* monoclinic Li4Pb2SnGeS4Se4 (#3): HSE06 (remark: doubtful: it includes the strain energy of another functional's geometry) enthalpy of mixing ΔH_mix from the P2 end members Li2PbSnS2Se2 and Li2PbGeS2Se2 4.297 meV per atom